| Crystal | Space group | System | Theory | Volume [Å³ per atom] |
|---|---|---|---|---|
| tetragonal Cu<sub>4</sub>Zr<sub>3</sub>Sc | I4/mmm | I4/mmm order with 50% unlike pairs | DFT (PBEsol) | 16.7 |